Within PET-OMat-S (machine-learned potential), neutral V_Au in AuLa2Sb4 (No. 115) (28-atom cell, from the pure elements) is found to have a formation enthalpy of 1.20 eV. Neutral V_Sb (site 5 of 8) in AlGaIn2Sb4 (No. 6) (32-atom cell, from the pure elements) was studied in r²SCAN+SOC (remark: doubtful: it includes the strain energy of another functional's geometry), where its formation enthalpy equals 2.32 eV. Within DFT-PBEsol, neutral V_Zn in Ca6GaZn (No. 139) (32-atom cell, from the pure elements) (remark: doubtful: it relaxed to a cell whose proportions differ from the given one's by over 8%) is found to have a formation enthalpy of 0.78 eV. Neutral V_Al (site 2 of 5) in AlTi (No. 156) (40-atom cell, Al-rich) was studied in PET-MAD-S 1.6 (machine-learned potential), where its formation enthalpy equals 1.39 eV. Within DFT-r2SCAN, a neutral Ti vacancy (site 1 of 2) in HfZrTiN3 (P2/m) (24-atom cell, from the pure elements) is found to have a formation enthalpy of 3.09 eV. Within SevenNet-0+D3(BJ) (machine-learned potential), a neutral Al vacancy in chalcopyrite AgAlS2 (I-42d) (40-atom cell, from the pure elements) is found to have a formation enthalpy of 4.68 eV. Within MACE-MPA-0 (machine-learned potential), a neutral Rh vacancy (site 1 of 2) in Rh3Pt (I4/mmm) (32-atom cell, Pt-rich) is found to have a formation enthalpy of 1.51 eV. A neutral Mn-on-Ni antisite in Mn5FeNi4 (P4/m) (30-atom cell, from the pure elements) was studied in DFT-r2SCAN, where its formation enthalpy equals 1.10 eV. Within DFT-HSE06, neutral Ga_P (site 2 of 2) in ordered GaP0.75Sb0.25 (No. 121) (32-atom cell, from the pure elements) (remark: doubtful: it includes the strain energy of another functional's geometry) is found to have a formation enthalpy of 2.32 eV. Within DFT-HSE06, neutral V_Ge (site 3 of 9) in ordered Sn0.25Ge0.5625Si0.1875 (No. 1) (32-atom cell, from the pure elements) (remark: doubtful: it includes the strain energy of another functional's geometry) is found to have a formation enthalpy of 2.00 eV. Within r²SCAN+D3(BJ), neutral Al_i in Al4CaO8Sr (No. 44) (42-atom cell, from the pure elements) is found to have a formation enthalpy of 4.37 eV. A neutral N interstitial in PdAu3Al (C2/m) (30-atom cell, from the pure elements) was studied in DFT-r2SCAN, where its formation enthalpy equals 1.60 eV. Neutral V_Pd (site 3 of 3) in La2Pd4ScSi3 (No. 115) (30-atom cell, from the pure elements) was studied in DFT-HSE06 (remark: doubtful: it includes the strain energy of another functional's geometry), where its formation enthalpy equals 2.45 eV. Neutral V_S (next to 6 Pb) in MgPb2S2Se (No. 156) (24-atom cell, from the pure elements) was studied in DFT-r2SCAN, where its formation enthalpy equals 2.41 eV. A neutral N interstitial in Ba3SrAu4 (Im-3m) (32-atom cell, from the pure elements) was studied in DFT-r2SCAN, where its formation enthalpy equals 0.19 eV. Neutral V_P in Bi2CaP2Pt7 (No. 139) (24-atom cell, from the pure elements) was studied in r²SCAN+SOC (remark: doubtful: it includes the strain energy of another functional's geometry), where its formation enthalpy equals 3.30 eV.